1. the reactant complex of the gas-phase ligand exchange HfH2F2 + AlH3 → HfH3F + AlH2F, singlet: ωB97X-D3(BJ) length of the Hf–F bond that is cleaved in the reaction 1.91 Å, bond order (Mayer) of the Hf–F bond broken on going from reactants to products 1.02, length of the Al–H bond that is cleaved in the reaction 1.70 Å, bond order (Mayer) of the Al–H bond broken on going from reactants to products 0.55, Hf-H internuclear distance for the bond formed in going from reactants to products 2.06 Å, MBO of the Hf–H bond that forms in the reaction 0.40